DFT results

r2SCAN meta-GGA run on Li5ScSn6 [#10] finished: interband contribution to ε2 at 3 eV = 11, interband contribution to ε2 at 5 eV = 6.0
HSE06 hybrid DFT run on Ni2Co3O8 [#2] finished: theoretical Eg = 0.42 eV
r2SCAN meta-GGA run on MgCu7 [#225] finished: Bader partial charge averaged over Mg sites = 1.57 e, Bader partial charge averaged over Cu sites = -0.22 e
r²SCAN+U run on MnSnO4 [#119] finished: volume-normalised absorption cross-section of a small spherical particle in water over 400–700 nm = 7.2 μm²/μm³, volume-normalised absorption cross-section of a small spherical particle in water over 700–1350 nm = 4.5 μm²/μm³